crystal & space group & case & theory & result \\
\hline
copper selenide Cu$_2$Se & C2/m, #12 & - & r²SCAN+rVV10 & C44 8.3 GPa; C55 11.8 GPa; C66 43.4 GPa; C15 13.1 GPa; C25 -8.3 GPa; C35 0.4 GPa \\
Hf-W-Fe compound Hf$_3$WFe$_8$ & R3m, #160 & - & r²SCAN & ΔH$_f$ -0.12 eV per atom \\
Mg-Pd-Au compound MgPd$_3$Au$_3$ & P6$_3$/m, #176 & - & r²SCAN & volume per atom 16.3 Å³ per atom \\
strontium hafnium oxide Sr$_2$HfO$_4$ & I4$_1$/acd, #142 & - & HSE & computed direct band gap 5.59 eV; computed band gap including spin-orbit coupling 5.54 eV; computed SOC-corrected minimum direct gap 5.54 eV \\
NiSeS & P2$_1$3, #198 & - & r²SCAN & incompressibility 84 GPa \\
NaZnC$_2$O$_6$ & R-3, #148 & - & HSE & largest magnitude of the magnetisation integrated over one O-centred atomic sphere 0.11 μB \\
MnSrAsO$_6$ & P312, #149 & - & r²SCAN+U & saturation magnetization 0.21 T; spin polarization at the Fermi level 100 % \\
copper titanium fluoride CuTiF$_6$ & C2/c, #15 & - & r²SCAN+U & distance to the convex hull 9 meV/atom; crystal density 3.86 g cm⁻³ \\
Ba-Ag-Au compound Ba$_4$Ag$_3$Au & Pm, #6 & - & r²SCAN & ρλ along the worst axis 33.8 ×10⁻¹⁶ Ω m² \\
Rb2Sr(CO3)2 & R-3m & - & r²SCAN shifted to the HSE06 gap & ordinary index n$_o$ at 589 nm (E ⊥ c) 1.64; refractive index along the c axis at 589 nm 1.50 \\
Zr7O11N2 & P1 & - & HSE & computed direct band gap 4.59 eV; computed band gap including spin-orbit coupling 4.54 eV \\
lanthanum magnesium iron oxide LaMgFe$_2$O$_6$ & P1, #1 & - & r²SCAN+U & mean atoms-in-molecules (AIM) basin volume for La 16.9 Å3; mean atoms-in-molecules (AIM) basin volume for Mg 5.2 Å3; mean atoms-in-molecules (AIM) basin volume for Fe 7.1 Å3; mean atoms-in-molecules (AIM) basin volume for O 12.4 Å3 \\
strontium platinum germanide SrPtGe & P-6m2, #187 & - & r²SCAN & mean atoms-in-molecules (AIM) basin volume for Sr 19.1 Å3; mean atoms-in-molecules (AIM) basin volume for Pt 30.3 Å3; mean atoms-in-molecules (AIM) basin volume for Ge 23.0 Å3 \\
Sr2Cr2O7 & C2/m & - & r²SCAN+U & net magnetization 0.00 μ_B/atom \\
yttrium aluminum oxide YAlO$_3$ & Pmc2$_1$, #26 & - & r²SCAN & energy separation ΔE to the next valence band 0.00 eV \\
Rh$_2$LaGeSb & P4/nmm, #129 & 121Sb Mössbauer resonance & r²SCAN & isomer shift at Sb nuclei (InSb standard) 1.98 mm/s; Sb quadrupole interaction eQV_zz 1.53 mm/s; electric field gradient V$_{zz}$ at Sb -3.50 ×10²¹ V/m²; asymmetry parameter of the electric field gradient at Sb 0.00 \\